## gas-phase reaction SnCl4(SMe2) → SnCl4 + Me2S
CCSD(T)//PBE0-D3(BJ) results
remark: not checked against measurements
enthalpy of bond dissociation at 298 K: 42.4 kJ mol⁻¹

## splitting of Ti(C$_{6}$H$_{6}$)$_{2}$* into Ti(C$_{6}$H$_{6}$)* and C$_{6}$H$_{6}$* on the Al$_{3}$Ti(110) surface with aluminum as the outermost layer
harmonic transition-state theory on RPBE//rev-vdW-DF2 results
remark: DFT didn't follow the whole path
common logarithm of the rate constant of the back reaction in s⁻¹ per site, at 300 °C and unit coverages: -4.9
log10 of the reactive sticking probability at 300 °C: -12.6

## ZrO$_{2}$ (Pca2₁), no applied stress or strain
LDA results
remark: not checked against measurements
mean electronic dielectric constant: 5.50

## ScRuP (P-62m), r2SCAN structure
r²SCAN results
Sharvin conductance per unit area through the (0001) plane: 0.811 ×10¹⁵ S/m²
Sharvin conductance per unit area through the (10$\bar{1}$0) plane: 0.139 ×10¹⁵ S/m²
Sharvin conductance per unit area through the (11$\bar{2}$0) plane: 0.138 ×10¹⁵ S/m²
Sharvin conductance per unit area through the (10$\bar{1}$1) plane: 0.688 ×10¹⁵ S/m²